Calculated properties

transition-state theory on rev-vdW-DF2//r²SCAN+rVV10 gives the reaction PCl3 → PCl2(HO)* + Cl* (in which its P-Cl bond parts, with what it took from the surface in brackets) on a-Al2O3 slab with 7.2 surface OH per nm² (1.11 nm² periodic slab, gas held at 10 Pa) (remark: this method missed its lab check on sticking probabilities; a product has no bond to the surface, and might desorb; includes a surface proton's move; no saddle was found; one patch of a glass that a learned potential made; the product can fall back, so it assumes a further step that takes 1 s; the slab has a lower form) a log10 of the net rate per site in s⁻¹, ignoring competing reactions (150 °C) of 0.8, a log10 of the net rate per site in s⁻¹, ignoring competing reactions (250 °C) of -1.8, a log10 of the net rate per site in s⁻¹, ignoring competing reactions (350 °C) of -3.5 and a log10 of the net rate per site in s⁻¹, ignoring competing reactions (450 °C) of -4.7.
scalar-relativistic PBE0 predicts that the isolated neutral Ni–Se diatomic system (lowest-lying state found, classical elastic scattering, repulsive part of the interaction, vs. relative kinetic energy) (remark: not checked against measurements) has a momentum-transfer cross section (at 100 eV) of 3.58 Å², a momentum-transfer cross section (at 300 eV) of 2.31 Å², a momentum-transfer cross section (at 1000 eV) of 1.27 Å² and a momentum-transfer cross section (at 3000 eV) of 0.646 Å².
LAK on r²SCAN geometries gives a Ga atom (bonded to 4 O at 1.81 to 1.90 Å) in low-density non-crystalline InGaZnO4 (mass density 5.24 g/cm³) (quenched, defect-free, sample ID 1) (remark: such values missed their lab check; a learned potential made the glass) a quadrupole coupling C_Q of ⁷¹Ga of 29.0 MHz.
HSE06 on r²SCAN+rVV10 geometries gives polar o-ZrO2 with 3.12% of the cations replaced by Ba and 1.56% of the O sites left vacant as compensation (ε_xx = ε_yy = +3% referred to the polar phase's (001) plane, this phase's own lowest-energy orientation, one SQS realization, Zr31BaO63) (remark: not checked against measurements) a highest filled level relative to the polar Pca21 film's (aligned at the anions) of -0.11 eV and a lowest empty level relative to the polar Pca21 film's (aligned at the anions) of 0.13 eV.
r2SCAN meta-GGA predicts that an O atom (bonded to 4 In; 3.98 Å from the defect) (the lower in coupling of 2 such) at an O vacancy holding one H (charge +1; as H on metal; the missing O was bonded to 3 In; nearest metals In at 2.3 Å, In at 2.7 Å, In at 2.8 Å, In at 2.8 Å and In at 3.6 Å) in In2O3 in the amorphous phase (remark: such values missed their lab check; a learned potential made the glass) has a quadrupole coupling C_Q of ¹⁷O of -2.07 MHz and a field-gradient asymmetry η of 0.32.
r²SCAN-D4//ωB97X-D3(BJ) gives the gas-phase dissociative electron attachment e⁻ + BMe3(PH3) → BMe2(PH3)⁻ + CH3 (remark: not checked against measurements) a thermochemical threshold energy at 0 K of 2.83 eV.
transition-state theory on optB88-vdW//r²SCAN+rVV10 predicts that dicarbonyl(cyclopentadienyl)(ethyl)ruthenium adsorbed on a full inhibitor layer of (dimethylamino)trimethylsilane (bound by SiMe3(NMe2) + H* → SiC3H9* + C2H7N; 2.8 per nm²), less one molecule per cell, on a-SiO2 slab with 4.1 surface OH per nm² (1.45 nm² periodic slab, gas held at 10 Pa) (remark: not checked against measurements; one patch of a glass that a learned potential made; the slab has a lower form; with estimated vibrations) has a log10 of the equilibrium fractional coverage by the intact molecule, ignoring reactions (250 °C) of -5.7.
r²SCAN+rVV10//rev-vdW-DF2 gives the (211) surface of Mo3Al (Pm-3n) (outer planes as cut: Mo2/Mo2/Al2Mo2/Mo2 at depths of 0.0/1.0/1.5/2.0 Å) (remark: not checked against measurements) a work function of 3.82 eV.